Simulation summary

Cs₄HgCdSn₂ in P4₂/m | an optimally tuned hybrid with spin-orbit coupling | calculated band gap Eg 1.01 eV